First-principles data

formula & case & theory & shortest adsorbate-surface Rh-Rh bond length [Å] & intramolecular Rh–H bond length of the adsorbed species [Å] \\
\hline
Rh(CH2CHCH2)3 adsorbed on Rh(111) precovered with 3.8 NH per nm² & 1.57 nm² cell & rev-vdW-DF2 & 2.99 & 1.82 \\